Ti₆GeSi₂ (P6̄2m)
functional: PET-OMat-S (machine-learned potential)
formation energy from the elements: -0.6 eV atom⁻¹

Cu3Al2InSe6 (C2)
functional: r²SCAN+D3(BJ)
formation energy from the elements: -0.5 eV atom⁻¹

BaI₂O₆ (C2/c)
functional: SevenNet-l3i5 (machine-learned potential)
remark: doubtful: it relaxed to a cell whose proportions differ from the given one's by over 8%
formation energy from the elements: -1.1 eV atom⁻¹
lab value: formation enthalpy -1048 kJ/mol (monoclinic)

LuCsTe₂ (P6₃/mmc)
functional: hybrid DFT (HSE06)
formation energy from the elements: -1.5 eV atom⁻¹

Pd₃RuSiGe₃ (Pm)
functional: hybrid DFT (HSE06)
remark: doubtful: it includes the strain energy of another functional's geometry
formation energy from the elements: -0.6 eV atom⁻¹

Ru2PtCuAl2 (Cmmm)
functional: DFT (LDA)
remark: doubtful: it includes the strain energy of another functional's geometry
formation energy from the elements: -0.5 eV atom⁻¹

Co₂Y₄Mg₃ (P2/m)
functional: OFR2
remark: doubtful: it includes the strain energy of another functional's geometry
formation energy from the elements: -0.1 eV atom⁻¹

PtSn₂S₄Se₂ (Cm)
functional: MS-PBEl
remark: doubtful: it includes the strain energy of another functional's geometry
formation energy from the elements: -0.3 eV atom⁻¹

Se2PtS6 (C2/m)
functional: rev-vdW-DF2
formation energy from the elements: -0.1 eV atom⁻¹

AuLa (Pnma)
functional: DFT-PBEsol
formation energy from the elements: -0.8 eV atom⁻¹

CuMgAs (P3m1)
functional: r²SCAN+D3(BJ)-ATM
formation energy from the elements: -0.4 eV atom⁻¹

LaScPtNiZn4 (Amm2)
functional: mBEEF
remark: doubtful: it includes the strain energy of another functional's geometry
formation energy from the elements: -0.6 eV atom⁻¹